Simulation summary

HSE run on MgO (space group Fm-3m), Ge on Mg's site, charge +1, spin 1/2, about Oh symmetry, nucleus: Mg with 6 O at 2.07 to 2.13 Å, 3.01 Å from the atom with the most spin, mean of 12 alike (remark: this charge is never the stable one; the isotropic part lacks core polarization) finished: ²⁵Mg HFC principal component A_ii (smallest in magnitude) = 0.26 MHz, ²⁵Mg A-tensor eigenvalue ranked second by absolute value = 0.47 MHz, largest-magnitude principal value of the ²⁵Mg hyperfine tensor = 0.55 MHz